## non-crystalline HfO$_2$ with 6.7 surface OH groups per square nanometer, reaction [C4H9S]* + ZrCl4 → Cl* + [C4H9S]ZrCl3 at a full inhibitor layer of butanethiol (bound by BuSH + OH* → C4H9S* + H2O; 3.3 per nm²), slab cell with a surface area of 1.19 nm²
r²SCAN+rVV10 results
remark: not checked against measurements; one patch of a glass that a learned potential made
ΔE$_{rxn}$ (separated reactants → separated products): 0.30 eV